DFT results

ammineite (CuN2H6Cl2) was studied in r²SCAN+U+rVV10, where its number of electrons in occupied 3d states per Cu atom equals 9.3, its DOS-weighted average of E − E_VBM over occupied Cu 3d states equals -3.23 eV, its number of electrons in occupied 2p states per N atom equals 4.3, its DOS-weighted average of E − E_VBM over occupied N 2p states equals -5.65 eV, its number of electrons in occupied 1s states per H atom equals 0.4 and its DOS-weighted average of E − E_VBM over occupied H 1s states equals -6.75 eV.
Ga2Pd4Y2La in C2/m, monoclinic was studied in r2SCAN meta-GGA, where its number of electrons in occupied 5d states per La atom equals 2.0, its DOS-weighted average of E − E_F over occupied La 5d states equals -2.55 eV, its number of electrons in occupied 4f states per La atom equals 0.2, its DOS-weighted average of E − E_F over occupied La 4f states equals -2.18 eV, its number of electrons in occupied 4d states per Y atom equals 1.9 and its DOS-weighted average of E − E_F over occupied Y 4d states equals -2.39 eV.
Within r2SCAN meta-GGA, In (indium) in P4_132, cubic is found to have a number of electrons in occupied 5s states per In atom of 1.3, a DOS-weighted average of E − E_F over occupied In 5s states of -4.53 eV, a number of electrons in occupied 5p states per In atom of 1.7 and a DOS-weighted average of E − E_F over occupied In 5p states of -3.58 eV.
InZr4N in P2/m, monoclinic was studied in r2SCAN meta-GGA, where its number of electrons in occupied 2p states per N atom equals 4.1 and its DOS-weighted average of E − E_F over occupied N 2p states equals -4.86 eV.
Within r²SCAN+rVV10, Ta4CrSe4 in Pbam, orthorhombic is found to have a number of electrons in occupied 3d states per Cr atom of 5.1, a DOS-weighted average of E − E_F over occupied Cr 3d states of -2.46 eV, a number of electrons in occupied 5d states per Ta atom of 3.9, a DOS-weighted average of E − E_F over occupied Ta 5d states of -2.98 eV, a number of electrons in occupied 4p states per Se atom of 4.5 and a DOS-weighted average of E − E_F over occupied Se 4p states of -3.90 eV.
Within r2SCAN meta-GGA, Al3GaCu4Y2 in P-4m2, tetragonal is found to have a number of electrons in occupied 4p states per Ga atom of 2.6, a DOS-weighted average of E − E_F over occupied Ga 4p states of -3.06 eV, a number of electrons in occupied 3p states per Al atom of 2.5 and a DOS-weighted average of E − E_F over occupied Al 3p states of -2.67 eV.
C3H8AgN5O2 in P21 was studied in r²SCAN+rVV10, where its number of electrons in occupied 2p states per N atom equals 3.9, its DOS-weighted average of E − E_VBM over occupied N 2p states equals -5.42 eV, its number of electrons in occupied 1s states per H atom equals 0.5 and its DOS-weighted average of E − E_VBM over occupied H 1s states equals -7.47 eV.
Rh2NiLa2 in Cmce, orthorhombic was studied in r2SCAN meta-GGA, where its number of electrons in occupied 4d states per Rh atom equals 8.3 and its DOS-weighted average of E − E_F over occupied Rh 4d states equals -2.53 eV.
Within r2SCAN meta-GGA, Cu4AuZn8 in I4/mmm is found to have a number of electrons in occupied 3d states per Cu atom of 9.8, a DOS-weighted average of E − E_F over occupied Cu 3d states of -3.53 eV, a number of electrons in occupied 5d states per Au atom of 9.8, a DOS-weighted average of E − E_F over occupied Au 5d states of -4.57 eV, a number of electrons in occupied 3d states per Zn atom of 10 and a DOS-weighted average of E − E_F over occupied Zn 3d states of -7.77 eV.
Within r2SCAN meta-GGA, ZnPd4Sc2La in R-3m, rhombohedral is found to have a number of electrons in occupied 4d states per Pd atom of 9.3, a DOS-weighted average of E − E_F over occupied Pd 4d states of -3.54 eV, a number of electrons in occupied 3d states per Zn atom of 10 and a DOS-weighted average of E − E_F over occupied Zn 3d states of -7.43 eV.
CuMgCa5 in P4/mmm, tetragonal was studied in r2SCAN meta-GGA, where its number of electrons in occupied 3d states per Cu atom equals 9.9 and its DOS-weighted average of E − E_F over occupied Cu 3d states equals -2.94 eV.
Nb2LaN4 in Cmcm, orthorhombic was studied in r2SCAN meta-GGA, where its number of electrons in occupied 5d states per La atom equals 1.4, its DOS-weighted average of E − E_F over occupied La 5d states equals -4.03 eV, its number of electrons in occupied 4f states per La atom equals 0.3, its DOS-weighted average of E − E_F over occupied La 4f states equals -2.83 eV, its number of electrons in occupied 4d states per Nb atom equals 2.9 and its DOS-weighted average of E − E_F over occupied Nb 4d states equals -4.52 eV.